DFT results

We ran r2SCAN, harmonic on YGeSi (space group Cmcm) (element: Ge) and found that its square root of the one-axis MSD of germanium atoms at 298 K calculated with the r²SCAN functional is 0.097 Å. When V3Ru5CuGe (space group Cm) is calculated with r2SCAN, harmonic, the square root of the one-axis MSD of germanium atoms at 298 K calculated with the r²SCAN functional is 0.063 Å. When monoclinic Tb3Ge2ReO12 (space group C2/c, monoclinic) (element: Ge) is calculated with r2SCAN, harmonic, the square root of the one-axis MSD of germanium atoms at 298 K calculated with the r²SCAN functional is 0.061 Å.